When a free-standing (100) slab, 0.77 nm thick, of Ir in Fm-3m (4 atomic layers, with 6.7 H atoms/nm² adsorbed in an ordered layer on the top face) is calculated with DFT-r2SCAN, the adsorbate height h_H measured from the film's topmost atom is 1.15 Å and the shortest H(ads)–Ir interatomic distance is 1.79 Å.